First-principles data

La₁₂In₃Bi in P4/mmm, No. 123 | DFT (r2SCAN) | formation energy: -0.4 eV/atom
PuICl in P3m1, No. 156 | r²SCAN+rVV10 | absorption of a small sphere in water (400 to 700 nm): 8.1 μm²/μm³ | absorption of a small sphere in water (700 to 1350 nm): 15 μm²/μm³
Sc₂O₂Te in I4/mmm, No. 139 | r²SCAN shifted to the HSE06 gap | refractive index at long wavelengths: 2.84 | electronic permittivity: 8.07 | refractive index at 589 nm: 3.25 | birefringence at long wavelengths: 0.343 | birefringence at 589 nm: 0.548 | onset of direct absorption at 1 per μm: 2.52 eV
WNi₅Rh₆ in C2/m, No. 12 | DFT (r2SCAN) | formation energy: 0.0 eV/atom
Ni2Ga2Ge in P-3m1 | DFT (r2SCAN) | nearest neighbours (Ni–Ga): 2.41 Å | nearest neighbours (Ni–Ge): 2.42 Å
LaCu₄Al₆ in P6̄m2, No. 187 | DFT (r2SCAN) | mean Bader charge (La): 1.36 e | mean Bader charge (Cu): -2.09 e | mean Bader charge (Al): 1.17 e
NaSeO₂Cl in P2₁/m, No. 11 | r²SCAN shifted to the HSE06 gap | refractive index at 589 nm (at 35° from a): 1.80 | refractive index at 589 nm (at 21° from c): 2.03 | refractive index at 589 nm (along b): 2.23
Sr₄Fe₂WMoO₁₂ in P1̄, No. 2 | r²SCAN+U | electrons per atom (filled shells, Fe 3d): 5.7 | band centre from the valence band top (filled shells, Fe 3d): -6.92 eV | electrons per atom (filled shells, W 5d): 3.0 | band centre from the valence band top (filled shells, W 5d): -6.41 eV | electrons per atom (filled shells, Mo 4d): 3.7 | band centre from the valence band top (filled shells, Mo 4d): -4.47 eV